Simulation summary

- Mg5Ga4Sn (space group P4/mmm): r2SCAN meta-GGA bulk modulus B 53 GPa
- Sr2Ni3CuP4 (space group P-4m2): r2SCAN meta-GGA bulk modulus B 107 GPa
- Ba3Al(BO3)3 (space group R-3): r2SCAN meta-GGA bulk modulus B 97 GPa
- Ca3In2Sn4 (space group C2/m): r2SCAN meta-GGA bulk modulus B 41 GPa